Computed values

Q: What does GGA-PBEsol give for FrHPo (Amm2)?
A: The mean atomic volume is 37 Å³ per atom.

Q: What does r²SCAN give for MgZr3 (Pmmn)?
A: The mean atomic volume is 23 Å³ per atom.

Task: estimate the r²SCAN result for Sc6AsS5 (C2/m).
Answer: mean atomic volume 18 Å³ per atom

Q: What does r²SCAN give for K3MgZn2As3O12 (C2)?
A: The mean atomic volume is 17 Å³ per atom.